Calculated properties

Calculations on the Al35Si2P35(10-10) surface (P3m1) with DFT-r2SCAN yield a surface energy of 0.9 J/m2. Calculations on MgMn3Mo4O16 (C2/m) with r2SCAN+U yield a density of 4.14 g/cm³ and an energy above competing phases of 18 meV/atom. Calculations on Mn5O8 (R-3m) with r2SCAN+U yield a formation energy of -2.0 eV/atom. With DFT-r2SCAN, we obtain for Pd7Se2 (P21/c) a shear modulus of 33 GPa and a Young's modulus of 92 GPa. With DFT-HSE06, we obtain for HfTe4 (P4/mcc) a calculated band gap of 0.0 eV. With r2SCAN+D4, we obtain for cadmium hydroxide (P-3m1) an exfoliation energy of 33.2 meV/Å² and an exfoliation energy without the dispersion term of 21.8 meV/Å². With DFT-r2SCAN, we obtain for ordered PbHf0.8Zr0.2O3 (R-3) a net magnetic moment of 0.0 μB/atom. Calculations on AgAu3Bi2 (R-3m) with r2SCAN+rVV10 yield a net magnetic moment of 0.0 μB/atom.